baddeleyite-type hafnium(IV) oxide, Ba_{Hf}–F_{O} pair, charge -1, on the O site with 3 Hf at 2.04 to 2.14 Å by r2SCAN → q_Bader(Hf) for one atom 3.1 Å from the defect center 2.65 e, q_Bader(O) for one atom 3.2 Å from the defect center -1.33 e, avg. Bader charge (2 O sites, 3.3 Å from defect center) -1.35 e, Bader charge on a single O atom at 3.5 Å from the defect centre, the lower of 2 distinct values there -1.36 e, O QTAIM charge (single atom, 3.5 Å from the defect centre, higher-valued of 2 site types there) -1.30 e, avg. Bader charge (2 O sites, 3.6 Å from defect center) -1.31 e